Calculated properties

sodium hydroxide [Pbcm] by DFT (r2SCAN) (remark: doubtful: it includes the strain energy of another functional's geometry) -> formation energy -1.46 eV per atom; vs lab value: NaOH (Cmcm): formation enthalpy = -425.93 kJ/mol, or -1.4715 eV/atom (298 K)
delafossite copper scandium oxide [R-3m] by DFT-PBE -> formation energy -2.49 eV per atom
Ge1 In3 Sb1 Se7 [P3m1] by rev-vdW-DF2 -> formation energy -0.41 eV per atom
Mo3 N4 Zr1 [P2/m] by PET-MAD-S 1.6 (machine-learned potential) -> formation energy -0.78 eV per atom